Computed values

Task: estimate the ωB97M-V//r2SCAN+rVV10 result for the reaction N-MoCl4* + NH3 → N-MoCl3(NH2)* + HCl (co-reactant's ligand exchange; following N-H* + MoCl5 → N-MoCl4* + HCl; the grafted Mo is bonded to one N of the surface; one surface proton has also moved) on β-phase Si<sub>3</sub>N<sub>4</sub>(0001) with surface group densities of 6.0 nm⁻² (NH<sub>2</sub>) and 6.0 nm⁻² (NH) (surface cell area 1.50 nm²) (remark: not checked against measurements; other bonds change too).
Answer: net reaction energy including product desorption, from separated reactants to separated products 0.68 eV, product-complex energy relative to the separated reactants (products adsorbed, not yet desorbed) 0.12 eV and ΔE<sub>des</sub> of the gaseous product 0.55 eV

Q: What does harmonic transition-state theory on rev-vdW-DF2 give for SiC* → C* + Si* on the Al-terminated (100) surface of RuAl (remark: this method missed its lab check on barriers)?
A: The lg(k<sub>fwd</sub>/s⁻¹) at 200 °C is 3.0, the lg(k<sub>fwd</sub>/s⁻¹) at 300 °C is 4.8, the lg(k<sub>fwd</sub>/s⁻¹) at 400 °C is 6.0 and the log10 of the reverse rate constant in s⁻¹ at 300 °C, per site at unit coverages is 7.3.

Task: estimate the rev-vdW-DF2 result for the reaction N2H4* → 2 NH2* on Ru(0001) precovered with 1.3 (EtCp) per nm² (1.59 nm² surface supercell) (remark: this method missed its lab check on clean surfaces' barriers; any barrier to entering the layer is left out).
Answer: transition-state level on the energy profile, with the gas-phase reactant as zero -1.13 eV

Q: What does optB86b-vdW on r2SCAN geometries give for interstitial Ti in hafnium nitride (HfN) (Fm-3m, cubic) (remark: not checked against measurements)?
A: The Ti defect formation energy (reference: elemental bulk Ti) is 8.97 eV.